r²SCAN gives GaCuSrF6 (C2) a strongest Raman line of 537 cm-1, a strongest Raman line percent of area of 28, a strongest Raman line efficiency of 37 ×10⁻⁹ per cm per sr, a total Raman efficiency of 130 ×10⁻⁹ per cm per sr and a mean electronic permittivity of 2.33.
r²SCAN and r²SCAN+rVV10 predicts that HgNa4P2 (R-3m) has an electronic permittivity of 5.30, an ionic permittivity of 3.29, a refractive index of 2.30, a birefringence of 0.635, a reflectance below the gap of 0.156 and an electronic polarisability of 25.3 Å³ per formula unit.